Compound	System	Theory	Remark	Energy of the heaped or upright form less the flat-lying form [eV]
a 6-atom Co cluster on monolayer 1T-PtSe2	unreacted with the surface	r2SCAN+rVV10	this method missed its lab check; a larger cell may hold a lower, longer shape; rests on an intact structure that is metastable against reacting with the surface; the flat form isn't level	-0.14
Cu_2/Si(100)-(2×1) with each dimer capped by one NH₂ and one H, all NH₂ groups lying along one side of the row	without surface reaction	HSE06+D3(BJ)//r2SCAN+rVV10	the same calculation in r2SCAN+rVV10 missed its lab check; may include a change of the surface itself; an atom lies within the surface; a much lower form may have been missed; rests on an intact structure that is metastable against reacting with the surface; the heaped form may be barely stable, or a saddle	1.17
Ir_2 cluster on TiN(111) with NH at 100% of the next-layer N sites	without surface reaction	PBEsol	the same calculation in r2SCAN+rVV10 missed its lab check; a lower flat form between the capping groups may have been missed; rests on an intact structure that is metastable against reacting with the surface; an idealized termination	-2.31
cluster of 3 Ni atoms on the clean β-Si₃N₄(0001) surface	without surface reaction	r2SCAN+rVV10	this method missed its lab check; its magnetic state differs between methods; the surface is metastable, as it has a lower form	3.58
5-atom Au cluster on Ru(0001), with a full layer of H in fcc hollows	without surface reaction	r2SCAN+rVV10	this method missed its lab check; rests on an intact structure that is metastable against reacting with the surface; the flat form isn't level	-0.05
a 5-atom Ta cluster on graphene	unreacted with the surface	rev-vdW-DF2	the same calculation in r2SCAN+rVV10 missed its lab check	-2.26
supported W4 cluster on SiO₂(101) in the α-cristobalite phase (NH₂ density 4.9 nm⁻²)	without surface reaction	PBEsol	the same calculation in r2SCAN+rVV10 missed its lab check; may include a change of the surface itself; rests on an intact structure that is metastable against reacting with the surface; the surface is metastable, as it has a lower form; the flat form isn't level	0.72
5-atom W cluster on the unpassivated (001) surface of β-Mo₂N-type tetragonal W₂N	without surface reaction	RPBE	the same calculation in r2SCAN+rVV10 missed its lab check; rests on an intact structure that is metastable against reacting with the surface; the surface is metastable, as it has a lower form	-0.23
ruthenium cluster (n = 3) on a bare GaN(101̄0) substrate	without surface reaction	rev-vdW-DF2	the same calculation in r2SCAN+rVV10 missed its lab check; the flat form isn't level	0.59
Ag_4 on bare Ge(100)-p(2×2) with tilted (buckled) dimers	without surface reaction	HSE06+D3(BJ)//r2SCAN+rVV10	the same calculation in r2SCAN+rVV10 missed its lab check; may include a change of the surface itself; an atom lies within the surface	0.67
5-atom Nb cluster on a single sheet of h-BN	without surface reaction	PBEsol	the same calculation in r2SCAN+rVV10 missed its lab check	-0.54
a 2-atom Rh cluster on monolayer WS2	unreacted with the surface	PBEsol	the same calculation in r2SCAN+rVV10 missed its lab check	1.90
gold cluster (n = 2) on a bare TaC(100) substrate	without surface reaction	r2SCAN+rVV10	this method missed its lab check	0.66
Ag(111)-supported Rh6 cluster	without surface reaction	PBEsol	the same calculation in r2SCAN+rVV10 missed its lab check; the program warned about an electronic state	0.40
Cu(111)-supported Rh4 cluster	without surface reaction	PBEsol	the same calculation in r2SCAN+rVV10 missed its lab check	1.41
iridium cluster (n = 5) on a bare AlN(101̄0) substrate	without surface reaction	rev-vdW-DF2	the same calculation in r2SCAN+rVV10 missed its lab check; a larger cell may hold a lower, longer shape	-0.31